Simulation summary

We ran r²SCAN on hexagonal Al<sub>3</sub>Ga<sub>2</sub>IrSc<sub>3</sub> (P-62m) and found that its calculated band gap E<sub>g</sub> is 0.0 eV.